Calculated properties

1. Cr1 Fe3 (1 1 1) surface (Pm3̄m): DFT (r2SCAN) WF 5.0 eV
2. Bi1 In1 Te1 (Pnma): DFT (r2SCAN) high-frequency dielectric constant ε_∞ (r2SCAN) 14.46